Simulation summary

* 4H-SiC (P63mc), Tc on Si's site, 4H polytype, charge +1, spin 1, on the quasi-cubic site of Si, about C3v symmetry, nucleus: C with 3 Si at 1.90 Å and 1 Tc at 1.99 Å, 1.99 Å from the atom with the most spin: HSE06 ¹³C Fermi contact term a -13.6 MHz, anisotropic ¹³C HFC A_aniso (A∥ = A_iso + 2A_aniso) -1.15 MHz, N↑ − N↓ in the atom's Voronoi cell 0.033 electrons, Ns↑ − Ns↓ in the atom's PAW sphere -0.004 electrons, p-orbital spin population in the atom's PAW sphere -0.003 electrons
* amorphous oxide with a metal composition of In:Ga:Zn = 3:1:1, O atom (neighbours Ga at 1.86 Å (which has 4 O), In at 2.14 Å (6 O), Zn at 2.15 Å (5 O), In at 2.17 Å (6 O)), quenched sample no. 8, free of defects, convolved with a 1 eV broadening function, energies calibrated on the observed peak of ZnO: r2SCAN with a full core hole (remark: not checked against measurements; a learned potential made the glass) O K-edge σ_abs at peak 1 of 2 1.03 Mb, O K-edge XAS peak cross-section (peak 2 of 2) 0.95 Mb
* adsorbed SiH2Cl on Si-terminated Mo3Si(110) carrying 5.9 pre-adsorbed I per nm², periodic surface cell of 1.35 square nanometres: rev-vdW-DF2 shortest silicon-silicon bond from adsorbate to surface 2.30 Å, minimum adsorbate–surface Si–Mo distance 2.75 Å, minimum adsorbate–surface H–Mo distance 1.86 Å, longest Si-H bond length in the adsorbate 1.62 Å, Si–Cl bond length in the adsorbate 2.07 Å
* F at the coincidence interface of Ru(0001) with O-terminated α-quartz SiO2(0001), one solute atom per 0.82 nm², matched at 13:4 surface cells, rotated by 13.9°, SiO2 strained by -0.9% and -0.9%: r2SCAN (remark: not checked against measurements; an idealized interface, with no sites tried inside the SiO2; a lower, rearranged form isn't counted; may depend strongly on the coverage; the fracture surfaces are metastable; the bare oxygen-rich face may have a lower form) surface segregation energy, substitutional solute in bulk Ru to the Ru fracture surface, negative if bound -5.04 eV
* gas-phase dissociative ionization e⁻ + SiH2(NMe2)2 → SiH2(NMe2) + NMe2⁺ (rearranged) + 2 e⁻: B2GP-PLYP-D3(BJ)//ωB97X-D3(BJ) (remark: not checked against measurements) 0 K thermochemical threshold energy 9.66 eV
* a-HfO2/a-InGaZn4O7 stack, O atom (bonded to 4 Hf at 2.01 to 2.80 Å; 2.6 Å into the amorphous HfO2 from the interface) in a stack: PBEsol ΔSCF on HSE06 geometries (remark: atoms' shifts narrowly missed their lab check; one small model of the interface) O 1s binding energy shift relative to the average inside the amorphous HfO2 -0.25 eV, initial-state O 1s core-level shift with respect to the average line position inside the a-HfO2 -0.13 eV, O 1s final-state shift vs. the mean BE inside the a-HfO2 layer -0.12 eV
* Si4O5N2 on Si(001), Si dangling bond (backed by three Si, a model of the Pb1 centre) near the interface, 1.0 Å into the Si from interface 2, total charge 0, reaction: Si-F → bare Si + F in a nearby bond: HISS + transition-state theory with a kT/h prefactor (remark: one path at one site in one model; the bonds that change differ from those named; may include a change elsewhere in the stack; not checked against measurements) decimal log of the forward reaction rate in 1/s at 125 °C -20.4, decimal log of the forward reaction rate in 1/s at 400 °C -6.5
* Pb lattice diffusion in face-centred cubic Rh: PBEsol (remark: the same calculation in r2SCAN missed its lab check) diffusion activation energy Q, including any defect formation 3.58 eV
* monoclinic ZrO2 (P21/c), Al on Zr's site next to Sr on Zr's site, charge -3: r2SCAN Bader partial charge q on one oxygen atom lying 1.0 Å from the defect center -1.44 e, Bader partial charge q on one oxygen atom lying 2.1 Å from the defect center -1.39 e, Bader partial charge q on one oxygen atom lying 2.3 Å from the defect center -1.41 e, Bader partial charge q on one oxygen atom lying 2.6 Å from the defect center -1.35 e, Bader partial charge q on one zirconium atom lying 2.9 Å from the defect center 2.62 e, Bader partial charge q on one zirconium atom lying 3.0 Å from the defect center 2.65 e
* pristine Al(111), Ta atom (in Cl4Ta; bonded to 4 Cl, and to 4 Al of the surface) of the adsorbed product of the step TaCl5 → TaCl4* + Cl*, 0.91 nm⁻² coverage: r2SCAN+rVV10 (remark: the product may have lower forms) length of the shortest tantalum–chlorine bond 2.34 Å, d_max(Ta–Cl) 2.49 Å, closest Ta–Al contact distance to the surface 2.72 Å, Ta-Al bond length to surface (max) 3.07 Å, Δz above the uppermost heavy atom of the adsorbate-free surface 2.2 Å
* a-InGaZnO4 at a low density of 4.75 g/cm³, O atom (bonded to 2 In and 1 Ga; 3.44 Å from the defect) at an O vacancy (charge +2; the missing O was bonded to 2 Ga and 2 Zn; nearest metals Ga at 1.7 Å, Zn at 2.1 Å, Ga at 2.5 Å, Zn at 2.7 Å and Ga at 3.1 Å): r2SCAN (remark: not checked against measurements; a learned potential made the glass; includes a lasting rearrangement of the glass; without the cell's charged background, about 0.2 eV higher per unit of positive charge; with the core hole its sign may differ) ΔEB(O 1s, initial state) with respect to the pristine-film O average -0.17 eV, initial-state O 1s core-level binding energy shift relative to the same atom in the defect-free structure -0.06 eV
* Si (silicon) (Fd-3m), interstitial Mn at the perfect screw dislocation, Burgers vector 1/2⟨110⟩, line along ⟨110⟩, core structure: glide set, reconstructed with a double period, one defect per 15.4 Å of line: r2SCAN dNN(Mn) at the dislocation core, q = +1 2.48 Å, Löwdin atomic charge of Mn at the dislocation core (defect charge state +1) 0.97 e, Hirshfeld μ(Mn), core site, charge state +1 3.93 Bohr magnetons, separation between the most favourable binding site and the centre of the dislocation core in charge state +1 1.0 Å, ΔV/V (Voronoi) of its most favorable site in the clean core (q = +1) 4.7 %
* polar Pca2₁ HfO2 containing Ba on 6.25% of cation sites together with compensating O-site vacancies on 3.12% of O sites, uniform cation-plane-crossing switching path through Pbcm (oxygen crosses), (001) film, ε_biax = 0%, one quasirandom Hf30Ba2O62 cell: r2SCAN (remark: the same calculation in r2SCAN+rVV10 missed its lab check; real films switch at far lower fields) intrinsic coercive field for forward switching, from the steepest slope of the energy path 18.5 MV/cm, intrinsic Ec from the steepest slope of the path (backward) 18.3 MV/cm
* Mg3CdTe4 (P-43m), Re on Mg's site, an ordered alloy, in the growth that favours it most, with chemical potentials relative to the elements of 0 eV for Re and -1.81 eV for Mg: r2SCAN+rVV10 with HSE06 band edges (remark: an unsure finite-size correction; not checked against measurements) charge-state +3 formation energy (EF at the VB maximum) 1.86 eV
* bare germanium (001) wafer surface, 2×1 reconstructed, reaction H2S(g) → SH* + H* (dissociative adsorption) at the two atoms of one dimer (bare Ge and bare Ge), 2.56 nm² simulation cell: HSE06-D3(BJ)//r2SCAN+rVV10 (remark: r2SCAN+rVV10 missed its lab check on barriers) barrier height referenced to the adsorbed state 0.42 eV, transition-state energy relative to the separated reactants -0.41 eV, ΔE‡_rev 1.32 eV
* metathesis reaction TiHF3 + BH3 → TiH2F2 + BH2F in the gas phase: collision-limit rate theory on PW6B95-D3(BJ)//ωB97X-D3(BJ) (remark: not checked against measurements; no saddle was found, and the real rate may be far lower; the pair may be trapped as a complex) log10 k∞ at 100 °C (upper limit, k∞ in cm³ molecule⁻¹ s⁻¹) -17.3, log10 k∞ at 200 °C (upper limit, k∞ in cm³ molecule⁻¹ s⁻¹) -15.4, log10 k∞ at 300 °C (upper limit, k∞ in cm³ molecule⁻¹ s⁻¹) -14.1, log10 k∞ at 400 °C (upper limit, k∞ in cm³ molecule⁻¹ s⁻¹) -13.3
* GaN(10-10) terminated by Ga–NH2 and N–H groups (one per surface Ga and N, respectively), reaction N-GaCl2* + NH3 → N-GaCl(NH2)* + HCl (co-reactant's ligand exchange; following N-H* + GaCl3 → N-GaCl2* + HCl; the grafted Ga is bonded to one N and one NH2 of the surface), computational cell spanning 0.99 nm^2: rev-vdW-DF2//r2SCAN+rVV10 (remark: not checked against measurements) reactant Ead (negative for exothermic adsorption) -0.43 eV, reaction energy after byproduct desorption, relative to the separated reactants 1.02 eV, overall reaction energy at the most favourable site found (isolated reactants → isolated products) 0.95 eV, E(adsorbed products before desorption) − E(separated reactants) -0.47 eV, desorption energy of the gaseous byproduct 1.49 eV
* amorphous In-Zn oxide (In:Zn = 1:5), O atom (bonded to 1 In and 3 Zn; to 1 In and 4 Zn without the defect; 2.31 Å from the defect) at an O vacancy (charge +2; the missing O was bonded to 4 Zn; nearest metals Zn at 2.0 Å, Zn at 2.1 Å, Zn at 2.3 Å, Zn at 2.5 Å and Zn at 3.3 Å): HSE06 on r2SCAN geometries (remark: such values missed their lab check; a learned potential made the glass; includes a lasting rearrangement of the glass) ¹⁷O NMR quadrupolar coupling parameter C_Q -2.09 MHz
* Ru substituting for Al at the Σ7 (321)[-111] symmetric tilt grain boundary in CsCl-type NiAl, 3.26 solute atoms per nm²: PBEsol + Landauer transport (remark: the same calculation in r2SCAN missed its lab check on pure metals' clean boundaries; may not be converged) RA_doped − RA_clean 0.308 fΩ m², area-normalized resistance 1.02 fΩ m², electron reflection coefficient R (mean) 51.7 %, area-normalized Landauer conductance 0.5076 ×10¹⁵ S/m²
* the gas-phase protolysis TaHCp2(OH)2 + H2O → TaCp2(OH)3 + H2: PBE0-D3(BJ)//ωB97X-D3(BJ) (remark: the same calculation in ωB97M-V missed its lab check on transition metals' reaction enthalpies) enthalpy of reaction at 298 K -46.1 kJ mol⁻¹
* amorphous SiO2 with 4.1 OH per nm², etch step (*O)2Si(OH)2 + HF(g) → (*O)SiF(OH)2 + *OH (HF breaking the Si-O back bond), at a site where one Si atom starts bonded to O at 1.60, O at 1.63, O at 1.64, O at 1.64 Å, 1.45 nm² cell: transition-state theory on rev-vdW-DF2//r2SCAN+rVV10 (remark: r2SCAN+rVV10 missed its lab check on barriers; one patch of a glass that a learned potential made; one site of one small amorphous model; the surface is metastable, as it has a lower form) log10 k_ads→TS (s⁻¹) at 25 °C, adsorbed state as reactant -7.2, log10 k_ads→TS (s⁻¹) at 250 °C, adsorbed state as reactant 1.2, log10 k_ads→TS (s⁻¹) at 600 °C, adsorbed state as reactant 5.7
* single Pb atom on S-deficient freestanding monolayer 1T-PtS2, one S atom removed from the top surface: r2SCAN+rVV10 (remark: not checked against measurements; may not be converged; assumes that the spin changes freely) out-of-plane diffusion barrier across the sheet from the top side, from the landing site 2.91 eV, through-layer migration barrier for an atom landing on the lower face, relative to its landing site 2.27 eV
* single Ge vacancy in the near-interface region of GeO2 on (001)-oriented Ge, Δz = 5.1 Å into Ge from interface 1, site with coordination 4 (all Ge): HSE06 (remark: one site in one model; this method missed its lab check) isotropic 73Ge hyperfine splitting constant of the atom bearing the most spin density, in the +1 charge state -138.4 MHz
* hydroxylated wurtzite ZnO(0001) (5.6 bridging OH/nm²), surface O atom (bonded to H and Zn; accepting an H bond from O; 0.6 Å above the adsorbate-free surface's top heavy atom) beside intact adsorbed Si2H6, 0.92 nm⁻² coverage: HSE06 ΔSCF on r2SCAN+rVV10 geometries (remark: its lab check passed, but had no case like this; the slab has an unscreened polarization field; the slab's own field lowers the top's lines by roughly 0.2 eV against the substrate's; at best metastable, as a reacted form is lower; a bond of the surface opens) BE(O 1s) relative to E_vac of the surface prior to adsorption (single-line experimental calibration) 534.23 eV, ΔEB(O 1s) relative to the substrate line 1.11 eV